Crystal  Symmetry  Method  Result
Mn2Nb3VO12  Pc  r2SCAN+U  NN V–O separation 1.68 Å; NN Nb–O separation 1.80 Å; NN Mn–O separation 2.10 Å
Mg4Rh2Bi5  P2/m  DFT-r2SCAN  NN Mg–Rh separation 2.64 Å; NN Rh–Bi separation 2.82 Å; NN Mg–Bi separation 3.10 Å